Computed values

InCu3O2 (R-3m)
functional: DFT (PBEsol)
lattice constant a: 5.735 Å
lattice constant c: 9.732 Å

Pd6GeSi2 (P31m), As substituting for Si, 1 in 6
functional: DFT (PBEsol)
density of states within about 0.4 eV of the Fermi level: 0.198 states/eV per atom

TiIrO4 (Cmmm), neutral vacancy on the titanium sublattice (V_Ti), calculated in a cell of 24 atoms
functional: DFT (LDA)
mean outward shift of the defect site's first shell of neighbours: 0.152 Å
largest shift of a host atom: 0.194 Å

RuIr (R-3m), (11-20)-oriented surface, slab thickness = 6.8 Å
functional: DFT (PBEsol)
density of states within about 0.2 eV of the Fermi level: 1.397 states/eV per atom

LaYO3 (R32), (10-10)-oriented surface, slab thickness = 5.2 Å
functional: DFT (r2SCAN)
ionization energy: 4.20 eV

ZrGeSi4O12 (C222)
functional: DFT (PBEsol)
computed band gap: 4.60 eV

LiPtGa2 (Fm-3m)
functional: AM05
density of states within about 0.4 eV of the Fermi level: 0.233 states/eV per atom

cubic Mg2Ge, neutral germanium-on-magnesium antisite (Ge_Mg), 24-atom simulation cell, Mg-rich chemical potentials
functional: PBE+D3(BJ)
remark: doubtful: it includes the strain energy of another functional's geometry
formation energy: 1.98 eV

rutile SnO2 (P42/mnm), (100) surface, 9.7 Å film
functional: DFT (r2SCAN)
electron affinity: 6.21 eV
measured: SnO2 (P42/mnm): electron affinity = 5 eV

hexagonal antiperovskite Ba3NBi, (10-10)-oriented surface, slab thickness = 6.7 Å
functional: AM05
remark: doubtful: it includes the strain energy of another functional's geometry
surface energy: 0.44 J/m²

Pb3SnTeS3 (P4/mmm)
functional: LDA (VWN)
computed band gap: 0.00 eV

H2CdO2 (P-3m1), with +1% equibiaxial strain parallel to (0001) in the ordered crystal's frame
functional: PBE+D3(BJ)
lattice constant a: 3.578 Å
lattice constant c: 4.556 Å
measured: unstrained H2CdO2 (CdI2 type, P-3m1): a = 3.48, c = 4.67 Å

Ti3Nb3Bi2 (R32), (10-10) surface, 8.7 Å film
functional: DFT (PBEsol)
density of states within about 0.2 eV of the Fermi level: 1.087 states/eV per atom

Tl4H3F, 2D slab
functional: revPBE
remark: doubtful
ionization energy: 4.55 eV

NbW2MoSe8 (P-6m2), neutral niobium-on-tungsten antisite (Nb_W), calculated in a cell of 36 atoms
functional: r2SCAN+D3(BJ)
density of states within about 0.4 eV of the Fermi level: 0.314 states/eV per atom

Ge3Si7 (Cm), aluminum-on-germanium substitution (Al_Ge) (site 2 of 2), 1 of 9 replaced
functional: DFT (PBE)
lattice constant a: 6.780 Å
lattice constant b: 19.66 Å
lattice constant c: 3.918 Å
mean distance from the doped site to its 4 nearest neighbours: 2.442 Å
change in volume per atom: 0.444 %

Cd3ZnTeSSe2 (Cm)
functional: DFT (LDA)
mean distance from S to its 4 nearest neighbours: 2.483 Å
mean distance from Te to its 4 nearest neighbours: 2.690 Å

Hf2ZrCN (R3m)
functional: PET-OMat-S (machine-learned potential)
shear modulus (Hill average): 96.00 GPa
Young's modulus (Hill average): 242.6 GPa
elastic constant C11: 351.6 GPa
elastic constant C12: 83.85 GPa
elastic constant C13: 85.03 GPa
elastic constant C33: 329.3 GPa

CsICl2 (R-3m), (11-20) surface, 15.0 Å film
functional: PBE+D3
electron affinity: 3.53 eV

LaO (Fm-3m), (110) surface, 5.4 Å film
functional: DFT (PBEsol)
surface energy: 1.51 J/m²

Sb2S3 (Pnma), 2D slab, 2-layer-thick film
functional: HSE06@PBE
computed band gap: 1.80 eV
measured: bulk Sb2S3 (stibnite, Pnma): band gap = 1.72 eV

CdCl2, neutral vacancy on the cadmium sublattice (V_Cd) in a sheet, calculated in a cell of 36 atoms
functional: DFT (PBEsol)
net spin moment of the cell: 2 μB
largest spin moment on one atom: 0.151 μB

Hg2ZnTe3 (Imm2), (010)-oriented surface, slab thickness = 20.0 Å
functional: DFT (r2SCAN)
surface energy: 0.16 J/m²

GeBiSbTe4 (R3m), 2D slab, 2-layer-thick film
functional: rev-vdW-DF2
mean distance to the nearest neighbour: 3.024 Å
height between the outermost atoms: 24.74 Å
mean spacing of the layers: 13.78 Å